* TiMnTe4 (P-3m1), +0.75% shear strain between [11-20] and [0001]: DFT (LDA) density of states within about 0.2 eV of the Fermi energy 0.605 states/eV per atom, spin polarisation near the Fermi level -9.87 %, max. atomic spin moment ms 3.228 Bohr magnetons, strain energy Es 0.071 meV atom⁻¹, shearing stress (τ) 0.146 GPa
* Lu3S2 (R-3m): rev-vdW-DF2 density of states within about 0.2 eV of the Fermi energy 0.747 states/eV per atom